First-principles data

compound; space group; case; theory; remark; phonon mean free path (below which 50% of the heat is carried) [nm]
ZnInGaO4; R3m; P_In, single-mode RTA at T = 300 K, ordered approximant, net defect charge +2 e, 1×10²⁶ defects/m³, e-ph scattering omitted; r2SCAN + T-matrix and Boltzmann transport; "this method missed its lab check on dopants that give free carriers; the defect's scattering is probably a little low; the real, disordered material conducts heat much less well"; 220